## low-density a-InGaZnO4 (ρ = 5.53 g/cm³), mean spectrum of 8 random O atoms, pristine, quenched model 5, 1 eV broadening, energies calibrated against the measured ZnO peak
LAK with a full core hole on r2SCAN geometries results
remark: not checked against measurements; a learned potential made the glass
height of the only peak in the O K-edge absorption cross-section: 1.01 Mb